Calculated properties

Q: What does HSE06 give for Pb₂CdSnTe₄ (R3m) (-1% uniaxial strain along [0001])?
A: The volume per atom is 32.1 Å^3/atom.

Task: estimate the r2SCAN+rVV10+SOC result for SnReS4 (Cm).
Answer: theoretical energy band gap 0.00 eV

Task: estimate the LDA+SOC result for Co5As (Cmmm).
Answer: average DOS within approximately ±0.2 eV of the Fermi level 1.159 states/eV per atom, largest local magnetic moment (spin contribution) 1.294 Bohr magnetons and largest absolute orbital contribution to an atom's magnetic moment 0.049 Bohr magnetons

Task: estimate the SevenNet-0 (machine-learned potential) result for Sc6Bi3TeSe2 (C2/m).
Answer: isotropic shear modulus μ (Hill approximation) 21.74 GPa, Hill-averaged Young's modulus 59.30 GPa, polycrystalline Poisson's ratio ν (Hill average) 0.364, polycrystalline longitudinal sound velocity 3.908 km s⁻¹, v_t (polycrystal) 1.807 km s⁻¹ and Debye temperature from elastic constants 208.5 K